Calculated properties

Calculations on BaZnOS in Cmcm with r2SCAN yield a K/G of 1.70, a longitudinal speed of sound of 4.73 km/s, a shear-wave speed c_s of 2.72 km/s, an average elastic wave velocity v_m of 3.02 km/s, a T_Debye of 334 K and a κ_L,min of 0.78 W/m-K.